DFT results

r2SCAN+D4 predicts that the chalcopyrite ZnGeSb₂ (211) surface has an E_surf of 0.70 J/m2.

r2SCAN meta-GGA predicts that Ca1 Fe1 Mg1 Te3 in Cc has a heat of formation of -0.86 eV/atom.